DFT results

Calculations on a w-Al0.67Sc0.33N(0001) capacitor (Mo(110) electrodes, shorted, V = 0) (8 cation planes thick, ordered alloy with zigzag chains of the rarer cation, bcc Mo strained to fit the film, abrupt single-domain model, with Hf in place of all the outermost cations at its top interface, polarized toward the top interface) with LDA on r2SCAN+rVV10 geometries (remark: not checked against measurements) yield a shift of the top interface's electron barrier from the stoichiometric interface's of -0.40 eV.
Calculations on a shorted capacitor of polar (Pca21) Hf0.5Zr0.5O2 (001) between Mo(110) electrodes (8 cation planes thick, ordered alloy, bcc Mo strained to fit the film, abrupt single-domain model, polarization counted from cubic fluorite, with Nb in place of all the outermost cations and 1/2 O added for each outermost cation at its top interface, polarized toward the top interface) with PBEsol on r2SCAN+rVV10 geometries (remark: not checked against measurements) yield a shift of the top interface's electron barrier from the stoichiometric interface's of 0.25 eV.
With PBEsol on r2SCAN+rVV10 geometries, we obtain for a polar o-phase (Pca21) Hf0.5Zr0.5O2 (111) layer between two grounded Ir (111) contacts (6 cation planes thick, ordered alloy, fcc Ir strained to fit the film, abrupt single-domain model, polarization counted from cubic fluorite, with 1/2 H added for each outermost cation at its top interface, polarized away from the top interface) (remark: not checked against measurements) a shift of the top interface's electron barrier from the stoichiometric interface's of 0.03 eV.
Calculations on a zero-bias junction of FE Hf0.5Zr0.5O2(001) (Pca2_1) with O-terminated RuO2(100) on both sides (8 cation planes thick, ordered alloy, rutile RuO2 strained to fit the film, abrupt single-domain model, polarization counted from cubic fluorite, with 1/2 O removed and 1/2 N added for each outermost cation at its top interface, polarized away from the top interface) with r2SCAN+rVV10 (remark: not checked against measurements; an electrode reconstructed; sensitive to spin; sensitive to spin in the reference capacitor; the reference film became distorted at an interface) yield a shift of the top interface's electron barrier from the stoichiometric interface's of -0.79 eV.